{"formula": "VSO5H", "sg": "#15", "xc": "PBE", "magnetic moment [μB per atom]": 0.25}
{"formula": "LiGeN", "sg": "R-3m", "xc": "r²SCAN+rVV10", "magnetic moment [μB per atom]": 0.00}
{"formula": "H3Br4O2Cl", "sg": "#1", "xc": "optB86b-vdW", "magnetic moment [μB per atom]": 0.00}
{"formula": "Ga7Ir10Sc3", "sg": "#12", "xc": "r²SCAN", "magnetic moment [μB per atom]": 0.00}
{"formula": "BaCa(CO3)2", "sg": "R32", "xc": "HSE06", "magnetic moment [μB per atom]": 0.00}
{"formula": "MoVLiF6", "sg": "#102", "xc": "r²SCAN+rVV10", "magnetic moment [μB per atom]": 0.00}
{"formula": "Bi2AgKTe4", "sg": "#166", "xc": "r²SCAN+rVV10", "magnetic moment [μB per atom]": 0.00}
{"formula": "GeV4O10", "sg": "#136", "xc": "r²SCAN", "magnetic moment [μB per atom]": 0.00}